First-principles data

Q: What does r2SCAN+rVV10 give for Ba2UNpS6 (space group P21/c)?
A: The n-type DOS effective mass is 1.3 m0, the conduction-band effective DOS at 300 K is 3.8e+19 cm⁻³, the separation between the lowest conduction band and the next one of the same spin is 0.00 eV, the separation between the spin-up and spin-down conduction band minima is 0.73 eV, the effective hole mass is 4.0 m0 and the density-of-states mass md* for holes is 2.1 m0.

Task: estimate the r2SCAN+rVV10 result for ordered Rb1.5Na0.5Se (space group Ibam, orthorhombic).
Answer: n-type DOS effective mass 0.29 m0, conduction-band effective DOS at 300 K 3.9e+18 cm⁻³, energy separation to the next conduction band 1.53 eV, effective hole mass 4.9 m0, density-of-states mass md* for holes 6.4 m0 and effective density of states in the valence band at 300 K 4e+20 cm⁻³

Q: What does r2SCAN+rVV10 give for C10H12CoN2O8S2 (space group C2/c, monoclinic)?
A: The n-type DOS effective mass is 13 m0, the conduction-band effective DOS at 300 K is 1.2e+21 cm⁻³, the separation between the lowest conduction band and the next one of the same spin is 0.00 eV, the separation between the spin-up and spin-down conduction band minima is 0.62 eV, the density-of-states mass md* for holes is 15 m0 and the effective density of states in the valence band at 300 K is 1.5e+21 cm⁻³.

Task: estimate the r2SCAN+U result for CuMgNiF6 (space group P42nm, tetragonal).
Answer: n-type DOS effective mass 7.7 m0, conduction-band effective DOS at 300 K 5.3e+20 cm⁻³, separation between the lowest conduction band and the next one of the same spin 2.81 eV, density-of-states mass md* for holes 44 m0, effective density of states in the valence band at 300 K 7.4e+21 cm⁻³ and ΔE to next VB (same spin) 0.64 eV

Q: What does r2SCAN+rVV10 give for AcMgGeCl (space group R-3m, rhombohedral)?
A: The n-type DOS effective mass is 1.9 m0, the conduction-band effective DOS at 300 K is 6.7e+19 cm⁻³, the energy separation to the next conduction band is 0.26 eV, the effective hole mass is 1.9 m0, the density-of-states mass md* for holes is 4.3 m0 and the effective density of states in the valence band at 300 K is 2.2e+20 cm⁻³.

Q: What does r2SCAN meta-GGA give for Rb4AgCd3F12 (space group Im-3m)?
A: The n-type DOS effective mass is 11 m0, the conduction-band effective DOS at 300 K is 9e+20 cm⁻³, the separation between the lowest conduction band and the next one of the same spin is 2.69 eV, the effective hole mass is 1.9 m0, the density-of-states mass md* for holes is 1.8 m0 and the effective density of states in the valence band at 300 K is 6e+19 cm⁻³.

Q: What does r2SCAN meta-GGA give for Sc3Al5O12 (space group Ia-3d, cubic)?
A: The n-type DOS effective mass is 1.8 m0, the conduction-band effective DOS at 300 K is 5.9e+19 cm⁻³, the energy separation to the next conduction band is 0.13 eV, the effective hole mass is 4.1 m0, the density-of-states mass md* for holes is 8.5 m0 and the effective density of states in the valence band at 300 K is 6.2e+20 cm⁻³.

Task: estimate the r2SCAN+rVV10 result for K2SrPaS4 (space group P2/m, monoclinic).
Answer: n-type DOS effective mass 5.3 m0, conduction-band effective DOS at 300 K 3.1e+20 cm⁻³, separation between the lowest conduction band and the next one of the same spin 0.00 eV, separation between the spin-up and spin-down conduction band minima 0.24 eV, effective hole mass 20 m0 and density-of-states mass md* for holes 8.5 m0

Task: estimate the r2SCAN+rVV10 result for Fr2Rb2CdSb2 (space group R-3m, rhombohedral).
Answer: n-type DOS effective mass 0.24 m0, conduction-band effective DOS at 300 K 3e+18 cm⁻³, energy separation to the next conduction band 1.41 eV, effective hole mass 1.3 m0, density-of-states mass md* for holes 2.9 m0 and effective density of states in the valence band at 300 K 1.2e+20 cm⁻³

Q: What does r2SCAN+U give for KBe2MoF8 (space group R-3)?
A: The n-type DOS effective mass is 26 m0, the conduction-band effective DOS at 300 K is 3.3e+21 cm⁻³, the separation between the lowest conduction band and the next one of the same spin is 0.00 eV, the separation between the spin-up and spin-down conduction band minima is 0.16 eV, the effective hole mass is 33 m0 and the density-of-states mass md* for holes is 11 m0.

Q: What does r2SCAN meta-GGA give for K3Sc2RhO6 (space group C2/m, monoclinic)?
A: The n-type DOS effective mass is 9.2 m0, the conduction-band effective DOS at 300 K is 7e+20 cm⁻³, the energy separation to the next conduction band is 0.00 eV, the effective hole mass is 6.3 m0, the density-of-states mass md* for holes is 8.8 m0 and the effective density of states in the valence band at 300 K is 6.5e+20 cm⁻³.

Q: What does r2SCAN+rVV10 give for SrGdCuTe2Se (space group Cmcm, orthorhombic)?
A: The n-type DOS effective mass is 0.65 m0, the conduction-band effective DOS at 300 K is 1.3e+19 cm⁻³, the separation between the lowest conduction band and the next one of the same spin is 0.50 eV, the effective hole mass is 0.60 m0, the density-of-states mass md* for holes is 0.89 m0 and the effective density of states in the valence band at 300 K is 2.1e+19 cm⁻³.

Task: estimate the r2SCAN+U result for double perovskite La2CoPtO6.
Answer: n-type DOS effective mass 4.3 m0, conduction-band effective DOS at 300 K 2.3e+20 cm⁻³, separation between the lowest conduction band and the next one of the same spin 0.00 eV, effective hole mass 2.3 m0, density-of-states mass md* for holes 2.3 m0 and effective density of states in the valence band at 300 K 8.8e+19 cm⁻³

Task: estimate the r2SCAN+rVV10 result for Ba3Ta2Se9 (space group P21/c, monoclinic).
Answer: n-type DOS effective mass 1.6 m0, conduction-band effective DOS at 300 K 5.2e+19 cm⁻³, energy separation to the next conduction band 0.00 eV, effective hole mass 1.3 m0, density-of-states mass md* for holes 1.7 m0 and effective density of states in the valence band at 300 K 5.5e+19 cm⁻³

Q: What does r2SCAN+U give for NiGeF6 (space group P-31c, trigonal)?
A: The n-type DOS effective mass is 13 m0, the conduction-band effective DOS at 300 K is 1.1e+21 cm⁻³, the separation between the lowest conduction band and the next one of the same spin is 0.11 eV, the density-of-states mass md* for holes is 46 m0, the effective density of states in the valence band at 300 K is 7.8e+21 cm⁻³ and the ΔE to next VB (same spin) is 0.00 eV.

Task: estimate the r2SCAN+U+rVV10 result for Tl3CrBr6 (space group P21/c, monoclinic).
Answer: n-type DOS effective mass 1.4 m0, conduction-band effective DOS at 300 K 4e+19 cm⁻³, separation between the lowest conduction band and the next one of the same spin 0.00 eV, separation between the spin-up and spin-down conduction band minima 1.33 eV, effective hole mass 0.98 m0 and density-of-states mass md* for holes 1.4 m0

Q: What does r2SCAN meta-GGA give for TiSn4O10 (space group P-1)?
A: The n-type DOS effective mass is 2.2 m0, the conduction-band effective DOS at 300 K is 8.2e+19 cm⁻³, the energy separation to the next conduction band is 0.20 eV, the effective hole mass is 1.8 m0, the density-of-states mass md* for holes is 1.6 m0 and the effective density of states in the valence band at 300 K is 5.3e+19 cm⁻³.

Q: What does r2SCAN+U give for Mn2O3 (space group R-3, rhombohedral)?
A: The n-type DOS effective mass is 8.0 m0, the conduction-band effective DOS at 300 K is 5.6e+20 cm⁻³, the separation between the lowest conduction band and the next one of the same spin is 0.05 eV, the effective hole mass is 3.9 m0, the density-of-states mass md* for holes is 9.2 m0 and the effective density of states in the valence band at 300 K is 7e+20 cm⁻³.

Task: estimate the r2SCAN+rVV10 result for C18H13AuFP (space group P-1).
Answer: n-type DOS effective mass 3.2 m0, conduction-band effective DOS at 300 K 1.4e+20 cm⁻³, energy separation to the next conduction band 0.08 eV, effective hole mass 15 m0, density-of-states mass md* for holes 8.0 m0 and effective density of states in the valence band at 300 K 5.7e+20 cm⁻³

Q: What does r2SCAN+U give for Tl3MgNi2F9 (space group P-3m1, trigonal)?
A: The n-type DOS effective mass is 3.2 m0, the conduction-band effective DOS at 300 K is 1.4e+20 cm⁻³, the separation between the lowest conduction band and the next one of the same spin is 0.18 eV, the effective hole mass is 1.9 m0, the density-of-states mass md* for holes is 6.0 m0 and the effective density of states in the valence band at 300 K is 3.7e+20 cm⁻³.

Q: What does r2SCAN meta-GGA give for TaSBr (space group F-43m, cubic)?
A: The n-type DOS effective mass is 2.8 m0, the conduction-band effective DOS at 300 K is 1.2e+20 cm⁻³, the separation between the lowest conduction band and the next one of the same spin is 0.28 eV, the separation between the spin-up and spin-down conduction band minima is 0.25 eV, the effective hole mass is 7.3 m0 and the density-of-states mass md* for holes is 6.2 m0.

Q: What does r2SCAN meta-GGA give for Li3P7 (space group P212121, orthorhombic)?
A: The n-type DOS effective mass is 2.6 m0, the conduction-band effective DOS at 300 K is 1e+20 cm⁻³, the energy separation to the next conduction band is 0.00 eV, the effective hole mass is 1.8 m0, the density-of-states mass md* for holes is 2.0 m0 and the effective density of states in the valence band at 300 K is 7e+19 cm⁻³.

Q: What does r2SCAN+rVV10 give for Cu3P4S3I3 (space group Pnma, orthorhombic)?
A: The n-type DOS effective mass is 3.9 m0, the conduction-band effective DOS at 300 K is 1.9e+20 cm⁻³, the energy separation to the next conduction band is 0.00 eV, the effective hole mass is 1.2 m0, the density-of-states mass md* for holes is 1.1 m0 and the effective density of states in the valence band at 300 K is 3e+19 cm⁻³.

Task: estimate the r2SCAN+rVV10 result for ordered Ba0.5Sr0.5Br2 (space group R-3m, rhombohedral).
Answer: n-type DOS effective mass 0.65 m0, conduction-band effective DOS at 300 K 1.3e+19 cm⁻³, energy separation to the next conduction band 0.47 eV, effective hole mass 1.0 m0, density-of-states mass md* for holes 3.4 m0 and effective density of states in the valence band at 300 K 1.5e+20 cm⁻³